Calculated properties

Q: What does r2SCAN+rVV10 give for a freestanding (010)-oriented film of θ-phase Al₂O₃ (C2/m, 12 cation layers thick) (bare slab, Miller indices for a 11.8 × 2.9 × 5.6 Å cell) (remark: the same calculation in HSE06 missed its lab check; the k-mesh can miss a band edge)?
A: The ionisation energy (from the bulk band edge, mean of both faces) is 8.49 eV.

Q: What does HSE06 on r2SCAN+rVV10 geometries give for 2H-WSe2 (P63/mmc) with Br on 2.08% of the Se sites (6.7×10²⁰ cm⁻³) (bulk layered crystal, periodic array of neutral dopants, at the undoped r2SCAN+rVV10 lattice, no spin-orbit coupling) (remark: not checked against measurements; its carriers are neither clearly free nor bound)?
A: The shift on doping of the lowest level into which the conduction band edge splits is -0.172 eV, the spectral weight of the lowest level into which the conduction band edge splits is 43 %, the shift on doping of the second-lowest level into which the conduction band edge splits is -0.022 eV, the spectral weight of the second-lowest level into which the conduction band edge splits is 44 %, the shift on doping of the third-lowest level into which the conduction band edge splits is 0.054 eV and the spectral weight of the third-lowest level into which the conduction band edge splits is 8 %.

Task: estimate the DD-PBE0 on HSE06 geometries result for the Li-F pair (Li_Zn–Fᵢ) in monoclinic InGaZnO₄ (indium gallium zinc oxide) in P2/m (Ga and Zn ordered in rows, charge +1, spin 3/2, about C1 symmetry, nucleus: Ga with 5 O at 1.85 to 2.07 Å, 4.31 Å from the atom with the most spin) (remark: the isotropic part lacks core polarization).
Answer: isotropic ⁶⁹Ga hyperfine coupling a -38.4 MHz and axial ⁶⁹Ga hyperfine coupling b (A∥ = a + 2b) -1.03 MHz

Q: What does LC-ωPBE-D3(BJ)/SMD//B3LYP-D4 give for OH⁻ attack on a Si(GeH₃)(OH)₂-GeH₃ cluster representing SiGe with Si–Ge bond rupture in aqueous medium (no additional explicit H2O molecules, 1 mol/L etchant, associative route) (remark: this method missed its lab check; in ωB97M-V/SMD it lies below a neighboring minimum, so is no barrier from that side; with so few waters the separated reactants lie too high, so the etchant seems too reactive)?
A: The Gibbs energy of the second transition state relative to the separated reactants (Si-Ge breaks, 25 °C) is -39.0 kJ/mol.

Task: estimate the DFT-HSE06 result for interstitial H near the interface of nitrided SiO2 on the polar faces of 4H-SiC (4.7 Å into the 4H-SiC from interface 2, the C face, (000-1), of 4H-SiC against nitrided SiO2, bonded to 1 C at charge +1, bonded to 4 Si at charge -1) (remark: one site in one model; shallow levels aren't counted; its depth differs with its charge).
Answer: stable charge with the Fermi level at the VBM of 4H-SiC 1 e and stable charge with the Fermi level at the CBM of 4H-SiC -1 e

Q: What does DD-r2SCAN give for the Al-Al pair (Al_Ge–Al_Ge) in Ge-I (N↑ − N↓ equivalent to 1 μB at q = -1 and 0 μB at q = -2) (remark: the pair isn't bound at some charges; the carrier changes its orbital on the way; such barriers missed their lab check, and real ones can be far lower)?
A: The classical capture barrier from the configuration-coordinate curves (electron capture at charge -1) is 0.08 eV.

Q: What does DFT-r2SCAN give for an In atom (bonded to 4 O; to 5 O without the defect; 2.38 Å from the defect) at an O vacancy with one H 3.5 Å away (charge -1; as H on metal; the missing O was bonded to 3 In and 1 Zn; the metals nearest to the vacant site are In at 1.9 Å, In at 2.2 Å, In at 2.2 Å, In at 2.4 Å and Zn at 2.9 Å) in amorphous multicomponent oxide with In, Ga and Zn cations in a mole ratio of 4:2:3 (remark: not checked against measurements; a learned potential made the glass; it may ionize in a larger cell; metals trap two of the electrons, and in HSE06 such forms are almost never as stable as charge +1; without the cell's charged background, about 0.2 eV higher per unit of positive charge; with the core hole its sign may differ)?
A: The initial-state In 1s binding-energy shift (relative to its element's mean in the defect-free film) is 0.10 eV and the initial-state In 1s binding-energy shift (relative to the same atom without the defect) is 0.32 eV.

Q: What does DFT-HSE06 give for Si-site Ag in zinc-blende Si₀.₅Ge₀.₅ in F4̄3m (an ordered alloy, charge -1, spin 1, about C3v symmetry, nucleus: Ge with 4 Si at 2.40 to 2.41 Å, 6.05 Å from the atom with the most spin, mean of 6 alike) (remark: the ground state is unsure; the isotropic part lacks core polarization)?
A: The principal ⁷³Ge hyperfine value (smallest in size) is -4.35 MHz, the principal ⁷³Ge hyperfine value (middle in size) is -4.48 MHz and the principal ⁷³Ge hyperfine value (largest in size) is -7.36 MHz.

Q: What does ωB97X-D3(BJ) give for the gas-phase reaction Ru(C2H5)Cp(CO)2 + Si(NH2)4 → Ru(C2H5)(NH2)(CO)2 + Si(NH2)3(cyclo[CHCHCHCHCH]) (second reactant: a molecular model of an amino group; surface modeled: silicon nitride)?
A: The Ru-N distance (new bond in the first product) is 1.96 Å, the Ru-N Mayer bond order (new bond in the first product) is 0.88, the Hirshfeld charge on the Ru in the first product is 0.35 e, the Si-C distance (new bond in the second product) is 1.91 Å, the Si-C Mayer bond order (new bond in the second product) is 0.92 and the Hirshfeld charge on the Si in the second product is 0.45 e.

Task: estimate the DFT-r2SCAN result for a periodically ordered alloy containing 1 Sc_Ga per 8 Ga lattice sites in GaN (gallium nitride) in P6₃mc (wurtzite-type, uncharged Ga₇ScN₈ cell in space group P3m1, [0001] tensile loading with all other stresses relaxed to zero).
Answer: volume change (at 12.9% tensile strain) 8.7 %, volume change (at 13.3% tensile strain) 9.1 % and volume change (at 15% tensile strain) 10.8 %

Task: estimate the BEEF-vdW on rescaled rev-vdW-DF2 geometries result for nitrogen diffusion toward the stepped Ru(101̄5) surface from below (N areal density 1.0 nm⁻², from the energetically preferred site 2.15–4.3 Å below the surface to that in the top 2.15 Å) (remark: the same calculation in rev-vdW-DF2 missed its lab check).
Answer: overall barrier (without zero-point energy) 1.01 eV

Q: What does PBEsol at r2SCAN's lattice give for N on O's site next to Zn on In's site in bixbyite In2O3 in Ia-3 (charge +3, C1 symmetry, local vibrational mode: the highest of 3) (remark: its lab check passed, but had no case like this)?
A: The harmonic wavenumber is 1114 cm-1.

Q: What does PBEsol on HSE06 geometries give for Zr on Hf's site next to interstitial H in monoclinic HfO2 in P21/c (charge 0, spin 1/2, about C1 symmetry, nucleus: Hf with 7 O at 2.06 to 2.25 Å, 3.23 Å from the atom with the most spin) (remark: hardly checked against measurements for such a metal; this charge is never the stable one; the isotropic part lacks core polarization)?
A: The isotropic ¹⁷⁷Hf hyperfine coupling a is -7.44 MHz and the axial ¹⁷⁷Hf hyperfine coupling b (A∥ = a + 2b) is 3.60 MHz.

Q: What does rev-vdW-DF2 give for Si in place of one Ni atom 1.7 Å below the ferromagnetic Ni(100) surface?
A: The height of Si above the clean surface's top atoms is -1.70 Å, the displacement of Si from the lattice site is 0.01 Å, the distance from Si to the nearest Ni is 2.41 Å, the Bader charge of Si is 0.55 e, the change in the slab's magnetic moment is -3.0 μB and the largest displacement of a host atom is 0.02 Å.

Q: What does r2SCAN+rVV10 give for a Cl atom (bonded to Si, and to Al of the surface) of intact adsorbed SiHCl3 on bare AlN(10-10) (coverage 1.08 per nm²) (remark: partly dissociated, with a bond stretched by over 18%; at best metastable, as a reacted form is lower)?
A: The bond length Cl-Si is 2.51 Å, the bond length Cl-Al (to the surface) is 2.26 Å and the height above the adsorbate-free surface's top heavy atom is 2.1 Å.

Q: What does RPBE on r2SCAN+rVV10 geometries give for a capacitor stack at 0 V (film: wurtzite Al₀.₆₇Sc₀.₃₃N (0001), both electrodes: Ru (0001)) (8 cation planes thick, ordered alloy with zigzag chains of the rarer cation, hcp Ru strained to fit the film, abrupt single-domain model, with 1/3 N added for each outermost cation at its top interface, at the bottom electrode) (remark: the same calculation in r2SCAN+rVV10 missed its lab check; includes any change in the interface's bonding)?
A: The change in the electron barrier on polarization switching (pointing away from the electrode minus toward it) is -0.28 eV.

Q: What does BEEF-vdW on rev-vdW-DF2 geometries give for an ordered monolayer of the phosphonic acid C11H26NO3P (R-PO(OH)2 → RPO3H* + H*, R = 11-aminoundecyl, H* on a surface anion) on clean rutile SnO₂(110) (remark: not checked against measurements; sensitive to the slab's thickness; a small difference, which magnifies errors; at one density or more, not every molecule is bonded to the surface; at one density or more, a proton has passed between the heads, so the equation gives their average form)?
A: The reaction energy per added molecule (on going from 3.11 to 4.66 per nm², negative if favourable) is -1.5 eV.

Q: What does r2SCAN+rVV10 on rev-vdW-DF2 geometries give for an ordered monolayer of the phosphonic acid C8H19O3P (R-PO(OH)2 → RPO3H* + ½ H2, R = octyl) on bare RuAl(110) surface (Γ = 3.19 molecules nm⁻², 2/cell) (remark: this kind of calculation missed its lab check; r2SCAN+rVV10's magnetism here may be an artefact; such changes were mostly too negative)?
A: The change in work function on coating is -1.41 eV.

Task: estimate the DFT-PBEsol result for h-BN-like AlN with 6.25% Si and 2.08% compensating vacancies on the cation sublattice, constrained to be planar (film constrained in plane to the (0001) net of the wurtzite phase, equibiaxial strain +2%, alloy modeled by one Al₄₄Si₃N₄₈ SQS) (remark: not checked against measurements).
Answer: lattice constant a 3.166 Å and lattice constant c 4.309 Å

Q: What does a mean-field microkinetic model on optB88-vdW//rev-vdW-DF2 (worse than guessing on published processes) give for thermal ALD of CuAl on Al/Cu-terminated η2-CuAl(001) (axes b < c < a) from Cu(dmap)2, then Al(CH3)2Cl, then H2 (doses: 10 Pa for 2 s then 100 Pa for 10 s then 100 Pa for 10 s, with 5 s purges, dmap: 1-dimethylamino-2-propoxide) (remark: this model missed its lab check; growth from the precursor alone may be false; the precursor already loosens a ligand as it lands; the model has no sink for the precursor's carbon, so any that stays limits growth; saturation is unsure, as dense layers rebuild the surface; unlimited, CVD-like growth from an endless supply of gas, off the film's composition, with solid C favoured)?
A: The net Al growth per cycle (200 °C) is 0.017 atoms/nm², the net Cu growth per cycle (200 °C) is 2.3 atoms/nm², the net Al growth per cycle (300 °C) is 1.8 atoms/nm² and the net Cu growth per cycle (300 °C) is 22 atoms/nm².

Task: estimate the DFT-r2SCAN result for an O atom (bonded to 1 Ga and 3 Zn; 2.99 Å from the defect) at an O vacancy holding one H (charge +1; as H on metal; the missing O was bonded to 1 Ga and 3 Zn; nearest metals Ga at 1.7 Å, Zn at 2.2 Å, Zn at 2.3 Å, Zn at 2.6 Å and Zn at 3.4 Å) in a-Ga-Zn-O (cation ratio Ga:Zn = 1:2) (remark: such values missed their lab check; a learned potential made the glass).
Answer: quadrupole coupling C_Q of ¹⁷O -3.86 MHz and field-gradient asymmetry η 0.50

Task: estimate the r2SCAN+rVV10 result for polar orthorhombic (Pca21) HfO2 with Mg on 3.12% of the cation sites and W on 3.12% of the cation sites (stress-free, one quasi-random Hf30MgWO64 cell, uniform polarization reversal with the polar and spacer layers swapping roles).
Answer: volume per cation site (at the transition state) 35.07 Å³ and calculated band gap (at the transition state) 3.30 eV

Q: What does r2SCAN-D4/SMD//B3LYP-D4 with 12 explicit outer waters give for the aqueous acid–base equilibrium [WO₂(C₂HO₄)(C₂H₂O₄)(OH)(H₂O)] ⇌ [WO₂(C₂HO₄)(C₂O₄)(H₂O)]⁻ + H⁺ + H₂O (ligand, in any protonation state: oxalate) (remark: the same calculation in ωB97M-V/SMD missed its lab check; the method's mean absolute error on like measurements is 2.6 log units; a species may have a lower form)?
A: The pKa at 25 °C is -5.6.

Q: What does LAK on r2SCAN geometries give for an O atom (bonded to 2 In and 1 Ga; 2.76 Å from the defect) at interstitial H (charge -1; as H on metal; nearest metals In at 1.8 Å, Ga at 1.9 Å, Ga at 2.6 Å, In at 2.7 Å and Ga at 3.2 Å) in a-In-Ga-O (cation ratio In:Ga = 1:2) (remark: such values missed their lab check; a learned potential made the glass; usually not the lowest form at this charge)?
A: The quadrupole coupling C_Q of ¹⁷O is 6.32 MHz.

Q: What does DFT-r2SCAN give for interstitial O in amorphous In-Ga-Zn oxide (In:Ga:Zn = 5:1:6) (at a site where it rests at charge 0 as a peroxide ion, with O bonded to Zn at 1.97 Å, Zn at 1.99 Å, and O bonded to In at 2.15 Å, In at 2.24 Å) (remark: a learned potential made the glass; not checked against measurements, and a related check on crystals missed; a single hole may be bound too weakly; one site in one model; includes a lasting rearrangement of the glass; a lower form of another sort isn't counted)?
A: The transition level below conduction band (-1/-2) is 0.88 eV and the transition level above valence band (-1/-2) is 0.22 eV.

Task: estimate the DFT-r2SCAN result for Al-site Zn in rhombohedral LaAlO₃ in R3̄c (charge -1, atom: O with 1 Al at 1.83 Å, 1 Zn at 2.03 Å and 4 La at 2.44 to 2.90 Å, 2.0 Å from the defect).
Answer: Bader charge of O (ground state) -1.47 e and change in the Bader charge of O (from the perfect crystal) 0.09 e

Task: estimate the r2SCAN+rVV10 result for a gain peak (mostly the bend of OH bonded to Hf and Si) in the infrared difference spectrum (after less before, reacting groups only, field normal to the surface, 20 cm-1 line width) of the step O-HfI3* + H2O → O-HfI2(OH)* + HI (earlier: HfI4 binds at O-H and loses I as HI) on low-cristobalite SiO₂(101) (single-silanol coverage: 4.9 nm⁻²) (simulation cell of 1.6 nm²) (remark: not checked against measurements; the product may have lower forms).
Answer: infrared intensity gained (per cell, as that of one line of the same height) 83 km/mol

Task: estimate the rev-vdW-DF2//r2SCAN+rVV10 result for the reaction Cu* + HCl(g) + 2 pyridine(g) → Cu vacancy holding 1 H + CuCl(py)2(g) (py = pyridine) at a top Cu atom (originally bonded to 1 O) on bare Cu₂O(111) surface (cell area 1.24 nm²) (remark: not checked against measurements; its electronic state is in doubt).
Answer: overall reaction energy per atom removed -1.05 eV

Q: What does ωB97M-V/SMD//B3LYP-D4 give for the aqueous cleavage of the Si-C bond of Si(OH)-CH2 at a corner of the cage Si4(CH2)6, whose other corners bear H (a cluster model of SiC) by water (3 explicit H2O added, in neat water, dissociative) (remark: this method missed its lab check; no saddle was found, so a constrained structure stands in for it)?
A: The Gibbs energy of the second transition state relative to the separated reactants (Si-O forms, 25 °C) is 109.7 kJ/mol.

Q: What does r2SCAN + transition-state theory with a kT/h prefactor give for a regular O atom near the interface of Al2O3 on As-terminated In0.5Ga0.5As(001) (1.5 Å into the amorphous Al2O3 from interface 1, the upper As-terminated (001) face of In0.5Ga0.5As against Al2O3, total charge +1, reaction: H in a bond of the channel → H on the interface's O) (remark: one path at one site in one model; an end point may not be fully relaxed; more than one step, with one saddle converged; not checked against measurements)?
A: The log10 of the zero-point-corrected reverse rate per second (at 125 °C) is 4.0 and the log10 of the zero-point-corrected reverse rate per second (at 400 °C) is 7.9.

Q: What does rev-vdW-DF2 give for an ordered monolayer of the carboxylic acid C7H6O2 (R-COOH → RCOO* + ½ H2, R = phenyl) on bare TiC(100) surface (Γ = 3.57 molecules nm⁻², 1/cell) (remark: not checked against measurements)?
A: The reaction energy per molecule (from the uncoated surface and the gas, negative if favourable) is -1.30 eV, the reaction energy per area (from the uncoated surface and the gas, negative if favourable) is -4.7 eV/nm² and the work function of the uncoated surface is 4.68 eV.

Q: What does LDA on r2SCAN+rVV10 geometries give for a shorted capacitor of polar (Pca21) ZrO2 (001) on Ti-ended TiN(111) and under Mo(110) (8 cation planes thick, rock-salt TiN and bcc Mo strained to fit the film, abrupt single-domain model, polarization counted from cubic fluorite) (remark: not checked against measurements; a band edge is near the Fermi level in r2SCAN+rVV10, so carriers may spill into the film; electrons in the film probably pin an interface's barrier; such voltages were far off in lab checks, mostly with the wrong sign)?
A: The built-in voltage (top electron barrier minus bottom, at zero displacement field) is 0.75 V.